First-principles data

* Ca5SiSb2 [No. 166]: diffusion Monte Carlo on cohesion (with LDA's fixed nodes, against r2SCAN) ΔE_coh (DMC − DFT) -0.26 eV/atom
* antiperovskite Mg3AsN [No. 221]: diffusion Monte Carlo on cohesion (with LDA's fixed nodes, against r2SCAN+rVV10) ΔE_coh (DMC − DFT) -0.27 eV/atom
* RbSb [No. 19]: diffusion Monte Carlo on cohesion (with LDA's fixed nodes, against r2SCAN+rVV10) ΔE_coh (DMC − DFT) -0.11 eV/atom
* KNa2BP2 [No. 139]: diffusion Monte Carlo on cohesion (with LDA's fixed nodes, against r2SCAN+rVV10) ΔE_coh (DMC − DFT) -0.11 eV/atom
* H5BNCl [No. 36]: diffusion Monte Carlo on cohesion (with LDA's fixed nodes, against r2SCAN+rVV10) ΔE_coh (DMC − DFT) -0.02 eV/atom
* Ca4SbPO [I4mm]: diffusion Monte Carlo on cohesion (with LDA's fixed nodes, against r2SCAN+rVV10) ΔE_coh (DMC − DFT) -0.47 eV/atom
* Rb2SF6 [No. 12]: diffusion Monte Carlo on cohesion (with LDA's fixed nodes, against r2SCAN) ΔE_coh (DMC − DFT) -0.13 eV/atom
* TeSeO4 [No. 4]: diffusion Monte Carlo on cohesion (with LDA's fixed nodes, against r2SCAN+rVV10) ΔE_coh (DMC − DFT) -0.31 eV/atom